Calculated properties

When Y3NiAl4 in Im-3m is calculated with LAK (remark: doubtful: it includes the strain energy of another functional's geometry), the energy of mixing ΔE_mix (reference states: YAl and NiAl, both in space group Pm-3m) is 321.0 meV/atom.